DFT results

PBEsol run on NaAgTe (space group F-43m) finished: bulk modulus B_0 = 37 GPa
MACE-MPA-0 (machine-learned potential) run on GdSiO (space group C2/m, no. 12) finished: bulk modulus B_0 = 117 GPa
PBEsol run on CsHSe3 (space group P21, no. 4) finished: bulk modulus B_0 = 10 GPa
PBEsol run on LiAgAl2S4 (space group I-42m, no. 121) finished: bulk modulus B_0 = 61 GPa
PBEsol run on CaIn2S4 (space group Cccm, no. 66) finished: bulk modulus B_0 = 41 GPa
AM05 run on MgTiF6 (space group Fm-3m, no. 225) finished: bulk modulus B_0 = 79 GPa
SevenNet-l3i5 (machine-learned potential) run on CaLaNi (space group Cmcm, no. 63) finished: bulk modulus B_0 = 35 GPa
rev-vdW-DF2 run on K2AgIrH6 (space group P-3m1, no. 164) finished: bulk modulus B_0 = 23 GPa